First-principles data

| compound | space group | case | theory | remark | result |
|---|---|---|---|---|---|
| NbMo3Al2C2 | P3m1 | neutral antisite aluminum on the molybdenum sublattice (site 3 of 3), 32-atom cell | vdW-DF3-opt1 | - | density of states within about 0.4 eV of the Fermi energy 0.536 states/eV per atom |
| orthorhombic copper germanium selenide | Imm2 | - | r²SCAN+D3(BJ)-ATM | - | density of states within about 0.4 eV of the Fermi energy 0.160 states/eV per atom |
| 9R-BaRuO3 | R-3m | - | vdW-DF2 | - | density of states within about 0.4 eV of the Fermi energy 0.616 states/eV per atom |
| MgPd3Au3 | P6_3/m | - | rMS-RPBEl | - | density of states within about 0.4 eV of the Fermi energy 0.350 states/eV per atom |
| Ba2Zn3In2 | C2/m | gallium incorporated on the zinc sublattice (4-fold site), 1 in 12 | r2SCAN | - | density of states within about 0.4 eV of the Fermi energy 0.649 states/eV per atom |
| Pt3Cu2Al3 | P4mm | neutral aluminum vacancy (next to 4 Al, 4 Cu and 4 Pt), 32-atom cell | TM | - | density of states within about 0.4 eV of the Fermi energy 0.394 states/eV per atom |
| VPd9Al2 | P4/mmm | cobalt incorporated on the palladium sublattice (site 1 of 4), 1 in 36 | r2SCAN | - | density of states within about 0.4 eV of the Fermi energy 0.578 states/eV per atom; electron spin polarization in an energy window around EF 11.68 %; net spin magnetisation per cell 5.088 μ_B; largest local magnetic moment (spin contribution) 2.175 μ_B |
| Zr2Nb3Fe | R-3m | Sn substituting for Nb, 1 in 12 | BEEF-vdW | - | density of states within about 0.4 eV of the Fermi energy 0.909 states/eV per atom |
| CaCuO2 | Cmmm | neutral Cu vacancy (4-fold site), 32-atom cell | PBEsol | - | density of states within about 0.4 eV of the Fermi energy 0.293 states/eV per atom |
| TaNi6In | P4/mmm | - | HSE06 | doubtful: the average over energy may be far from the value at the Fermi level itself, and can even change the other way | density of states within about 0.4 eV of the Fermi energy 0.162 states/eV per atom |
| Nb4VN5 | P-6m2 | - | r²SCAN+rVV10 | - | density of states within about 0.4 eV of the Fermi energy 0.148 states/eV per atom |
| fluorite-type PtAl2 | Fm-3m | - | r2SCAN | - | density of states within about 0.4 eV of the Fermi energy 0.373 states/eV per atom |
| Ba4Rh2AuZn | P-6m2 | neutral zinc vacancy, 32-atom cell | PBEsol | - | density of states within about 0.4 eV of the Fermi energy 0.765 states/eV per atom |
| Ti3IrRhIn3 | P3 | Ru substituting for Rh, 1 in 6 | PBEsol | - | density of states within about 0.4 eV of the Fermi energy 0.587 states/eV per atom |
| Nb6Si5 | C2/c | Zr substituting for Nb (8-fold site), 1 in 24 | r2SCAN | - | density of states within about 0.4 eV of the Fermi energy 0.492 states/eV per atom |
| Sc6Ga2N | Fm-3m | Ge substituting for Ga, 1 in 8 | LDA | - | density of states within about 0.4 eV of the Fermi energy 0.890 states/eV per atom |
| Nb6Mn5Ru | Immm | - | PBEsol+SOC | - | density of states within about 0.4 eV of the Fermi energy 0.666 states/eV per atom |
| ordered LaNi2In0.5Ga1.5 | P-4m2 | - | HSEsol | - | density of states within about 0.4 eV of the Fermi energy 0.565 states/eV per atom |
| Rh3NiZn4 | P4/mmm | gallium incorporated on the zinc sublattice (14-fold site), 25% Ga | HSE06 | - | density of states within about 0.4 eV of the Fermi energy 0.274 states/eV per atom |
| MgW4Ir5 | P4/mmm | chromium incorporated on the tungsten sublattice (site 1 of 2), 1 in 16 | r2SCAN | doubtful | density of states within about 0.4 eV of the Fermi energy 0.550 states/eV per atom; net spin magnetisation per cell 0.938 μ_B |
| Ti2CAs | P63/mmc | - | LDA (VWN) | - | density of states within about 0.4 eV of the Fermi energy 0.567 states/eV per atom |
| ZrIr2Zn | Fm-3m | - | N12 | - | density of states within about 0.4 eV of the Fermi energy 0.225 states/eV per atom |
| Hf3VN4 | R-3m | tungsten incorporated on the hafnium sublattice (site 1 of 3), 5.56% W | LDA | - | density of states within about 0.4 eV of the Fermi energy 0.417 states/eV per atom |
| YCu6O8 | Fm-3m | nitrogen incorporated on the oxygen sublattice, 1 in 32 | OFR2 | - | density of states within about 0.4 eV of the Fermi energy 0.441 states/eV per atom |